Simulation summary

Formula, Functional, Remark, Surface exchange rate per path for the adatom at 25 °C [s⁻¹], Surface exchange rate per path for the adatom at 100 °C [s⁻¹], Surface exchange rate per path for the adatom at 250 °C [s⁻¹], Surface exchange rate per path for the adatom at 400 °C [s⁻¹]
"lone Mo adatom on the Mg-alloyed Cu(111) surface, with Mg in 25% of top-layer sites", transition-state theory on RPBE with r²SCAN+rVV10's prefactor, "not checked against measurements; the added element's arrangement is assumed; the prefactor is assumed, and may be tenfold off", 3.3, 820, 450000, 1.5e+07
"lone Cu adatom on the Ge-alloyed Mo(110) surface, with Ge in 25% of top-layer sites", transition-state theory on r²SCAN+rVV10, "not checked against measurements; the added element's arrangement is assumed; the prefactor is assumed, and may be tenfold off", 1.0, 290, 180000, 6.4e+06
Mo/W(100) (single adatom), transition-state theory on RPBE with r²SCAN+rVV10's prefactor, "the same calculation in r2SCAN+rVV10 missed its lab check on barriers; the prefactor is assumed, and may be tenfold off", 5e-25, 1.4e-17, 4e-09, 0.00020
Ru/Ta(100) (single adatom), transition-state theory on r²SCAN+rVV10, "this method missed its lab check on barriers; the prefactor is assumed, and may be tenfold off", 3.6e-27, 2.4e-19, 2e-10, 1.8e-05